We ran DFT (PBEsol) on the (001) surface of Ir4Al in I4/m (9.6 Å film) and found that its N(E) within ~0.2 eV of E$_F$ is 0.931 states/eV per atom.
When a sheet of Na2ZrCl6 in R-3 (4 layers) is calculated with r2SCAN+D3(BJ)-ATM (remark: doubtful), the CBM effective mass is 2.62 m_e.